DFT results

ZrO$_2$ + 6.25 at.% Mg + 6.25 at.% W (cation basis), orthorhombic Pbca, antipolar, fully relaxed, single Zr$_{28}$Mg$_2$W$_2$O$_{64}$ SQS | r2SCAN+rVV10 | mean Mg charge state from Bader partitioning, positive for electron loss 1.78 e | mean Zr charge state from Bader partitioning, positive for electron loss 2.69 e | mean W charge state from Bader partitioning, positive for electron loss 3.15 e | mean O charge state from Bader partitioning, positive for electron loss -1.33 e